DFT results

Task: estimate the r2SCAN result for CsInF3 (110) [Fm-3m, no. 225].
Answer: surface energy σ 0.19 J/m^2

Q: What does r2SCAN give for Fe7Ir (310) [Im-3m, no. 229]?
A: The surface energy σ is 2.59 J/m^2.